hafnium oxide (space group #29), W on the Hf site, charge 0, spin 1, about C1 symmetry, nucleus: Hf with 7 O at 2.03 to 2.25 Å, 3.48 Å from the atom with the most spin
functional: DFT-HSE06
remark: the electron may be partly the host's own
net unpaired spin inside the atomic Voronoi polyhedron: 0.003 electrons
d-orbital spin population in the atom's PAW sphere: 0.002 electrons